Calculated properties

orthorhombic CN₄Si₂ (space group No. 41), Ru substitutional on C | HSE | nearest-neighbour Ru–N distance, charge state -1 1.73 angstrom | displacement of Ru from the lattice site in charge state -1 1.20 angstrom | nearest-neighbour Ru–N distance, charge state -2 1.72 angstrom | displacement of Ru from the lattice site in charge state -2 1.14 angstrom | nearest-neighbour Ru–N distance, charge state -4 1.88 angstrom | displacement of Ru from the lattice site in charge state -4 1.79 angstrom